## Ni2O3(ClO4) (space group #147)
r2SCAN results
remark: the magnetic order is undecided
largest atomic moment: 1.69 μB
magnetisation: 0.08 T
lead of parallel spins over the best other order: 0.0 meV per magnetic atom